DFT results

According to LDA, Ag2Zn2AlGaSe6 (P1) (remark: doubtful: it includes the strain energy of another functional's geometry) has an enthalpy of mixing ΔH_mix from the Cm end members AgZnGaSe3 and AgZnAlSe3 of 0.717 meV/atom.